monoclinic CuGaOS (P2₁/c, #14) / r2SCAN + spin-orbit coupling (remark: The undoped crystal's own electrons and holes change the coefficient by 10 μV/K or more up to 10¹⁹ per cm³ at 600 K and up to 10²⁰ at 900 K, and the second set's often at heavier doping and lower temperature too. Those values, of which some even have their sign reversed, hang on the gap, and on giving electrons and holes the same relaxation time. r2SCAN usually makes a gap too narrow. HSE06 gives these bands a gap of 1.33 eV) / intrinsic carrier density at room temperature 5.1e+15 cm^-3 / intrinsic carrier density at 600 K 9.8e+17 cm^-3 / intrinsic carrier density at 900 K 7e+18 cm^-3
ZrTi2Ni4As4 (Pm) / HSE06 + spin-orbit coupling / intrinsic carrier density at room temperature 2.9e+20 cm^-3 / intrinsic carrier density at 600 K 3.7e+20 cm^-3 / intrinsic carrier density at 900 K 5.2e+20 cm^-3
monoclinic K₂Au₂P₂Se₆ (C2/m, #12) / HSE06 + spin-orbit coupling / intrinsic carrier density at 900 K 2.2e+15 cm^-3
orthorhombic dilead trioxide (Pb₂O₃) (Cmcm, #63) / r2SCAN + spin-orbit coupling (remark: The undoped crystal's own electrons and holes change the coefficient by 10 μV/K or more up to 10¹⁸ per cm³ at 900 K, and the second set's often at heavier doping and lower temperature too. Those values hang on the gap, and on giving electrons and holes the same relaxation time. r2SCAN usually makes a gap too narrow. HSE06 gives these bands a gap of 1.86 eV) / intrinsic carrier density at 900 K 7.9e+16 cm^-3
orthorhombic ordered Bi₂Se₁.₅S₁.₅ (Pmc2₁, #26) / HSE06 + spin-orbit coupling / intrinsic carrier density at 600 K 2e+15 cm^-3 / intrinsic carrier density at 900 K 1.6e+17 cm^-3
cubic ordered Mg₀.₂₅Hg₀.₇₅S (P4̄3m, #215) / HSE06 + spin-orbit coupling / intrinsic carrier density at 900 K 1e+16 cm^-3
MgTa2N4 (Cmcm) / r2SCAN + spin-orbit coupling (remark: The undoped crystal's own electrons and holes change the coefficient by 10 μV/K or more up to 10¹⁸ per cm³ at 900 K, and the second set's often at heavier doping and lower temperature too. Those values hang on the gap, and on giving electrons and holes the same relaxation time. r2SCAN usually makes a gap too narrow. HSE06 gives these bands a gap of 1.29 eV) / intrinsic carrier density at 600 K 2.5e+16 cm^-3 / intrinsic carrier density at 900 K 7.1e+17 cm^-3
tetragonal RbBa₄Sb₃O (I4/mcm, #140) / r2SCAN + spin-orbit coupling (remark: The undoped crystal's own electrons and holes change the coefficient by 10 μV/K or more up to 10¹⁸ per cm³ at 900 K, and the second set's often at heavier doping and lower temperature too. Those values hang on the gap, and on giving electrons and holes the same relaxation time. r2SCAN usually makes a gap too narrow. HSE06 gives these bands a gap of 1.51 eV) / intrinsic carrier density at 600 K 6e+15 cm^-3 / intrinsic carrier density at 900 K 4.5e+17 cm^-3
trigonal ordered Mg₀.₂Zn₀.₈Te (P3m1, #156) / r2SCAN + spin-orbit coupling / intrinsic carrier density at 900 K 1e+15 cm^-3
β-zirconium(II) iodide / r2SCAN + spin-orbit coupling (remark: The undoped crystal's own electrons and holes change the coefficient by 10 μV/K or more up to 10¹⁸ per cm³ at 300 K, up to 10²⁰ at 600 K and up to 10²⁰ at 900 K, and the second set's often at heavier doping and lower temperature too. Those values, of which some even have their sign reversed, hang on the gap, and on giving electrons and holes the same relaxation time. r2SCAN usually makes a gap too narrow. HSE06 gives these bands a gap of 0.65 eV) / intrinsic carrier density at room temperature 3e+17 cm^-3 / intrinsic carrier density at 600 K 1.5e+19 cm^-3 / intrinsic carrier density at 900 K 7.2e+19 cm^-3
tetragonal Sr₃SnSe₄ (P4/mmm, #123) / r2SCAN + spin-orbit coupling (remark: The undoped crystal's own electrons and holes change the coefficient by 10 μV/K or more up to 10¹⁸ per cm³ at 900 K, and the second set's often at heavier doping and lower temperature too. Those values hang on the gap, and on giving electrons and holes the same relaxation time. r2SCAN usually makes a gap too narrow. HSE06 gives these bands a gap of 0.96 eV) / intrinsic carrier density at 600 K 2.5e+16 cm^-3 / intrinsic carrier density at 900 K 4.8e+17 cm^-3
orthorhombic TaCoGe (Pnma, #62) / r2SCAN + spin-orbit coupling (remark: The undoped crystal's own electrons and holes change the coefficient by 10 μV/K or more up to 10²¹ per cm³ at 300 K, up to 10²¹ at 600 K and up to 10²¹ at 900 K, and the second set's often at heavier doping and lower temperature too. Those values, of which some even have their sign reversed, hang on the overlap, and on giving electrons and holes the same relaxation time. HSE06 gives these bands no gap) / intrinsic carrier density at room temperature 4.7e+20 cm^-3 / intrinsic carrier density at 600 K 7.3e+20 cm^-3 / intrinsic carrier density at 900 K 1.2e+21 cm^-3
rhombohedral TlDyTe₂ (R3̄m, #166) / r2SCAN + spin-orbit coupling (remark: The undoped crystal's own electrons and holes change the coefficient by 10 μV/K or more up to 10¹⁸ per cm³ at 900 K, and the second set's often at heavier doping and lower temperature too. Those values hang on the gap, and on giving electrons and holes the same relaxation time. r2SCAN usually makes a gap too narrow. In the DFT code and without spin-orbit coupling, HSE06 gives these bands a gap of 0.95 eV) / intrinsic carrier density at 600 K 8.7e+16 cm^-3 / intrinsic carrier density at 900 K 1.3e+18 cm^-3
2H-copper indium oxide (P6₃/mmc, #194) / r2SCAN + spin-orbit coupling (remark: The undoped crystal's own electrons and holes change the coefficient by 10 μV/K or more up to 10¹⁹ per cm³ at 600 K and up to 10²⁰ at 900 K, and the second set's often at heavier doping and lower temperature too. Those values, of which some even have their sign reversed, hang on the gap, and on giving electrons and holes the same relaxation time. r2SCAN usually makes a gap too narrow. HSE06 gives these bands a gap of 1.68 eV) / intrinsic carrier density at 600 K 4e+17 cm^-3 / intrinsic carrier density at 900 K 5.6e+18 cm^-3
trigonal Na₂PtC₂ (P3̄m1, #164) / r2SCAN + spin-orbit coupling (remark: The undoped crystal's own electrons and holes change the coefficient by 10 μV/K or more up to 10¹⁹ per cm³ at 300 K, up to 10²⁰ at 600 K and up to 10²⁰ at 900 K, and the second set's often at heavier doping and lower temperature too. Those values, of which some even have their sign reversed, hang on the gap, and on giving electrons and holes the same relaxation time. r2SCAN usually makes a gap too narrow. HSE06 gives these bands a gap of 0.62 eV) / intrinsic carrier density at room temperature 1e+18 cm^-3 / intrinsic carrier density at 600 K 1.4e+19 cm^-3 / intrinsic carrier density at 900 K 4.5e+19 cm^-3
orthorhombic CaLaCuSe₂S (Cmcm, #63) / r2SCAN + spin-orbit coupling / intrinsic carrier density at 900 K 3e+16 cm^-3